| Formula | Theory | Singlet TS entropy with respect to the isolated reactants (step 1 of 2, 298 K, 1 bar) [J/(mol K)] | Zero-point vibrational energy (ZPVE) of the transition state relative to the separated reactants for singlet step 1 of 2 [kJ/mol] |
|---|---|---|---|
| gas-phase ligand exchange Ru(C2H5)Cp(CO)2 + Al(CH3)3 → Ru(C2H5)(CH3)(CO)2 + Al(CH3)2Cp | ωB97X-D3(BJ) (ωB97X-V for some structures) | -186.7 | 0.5 |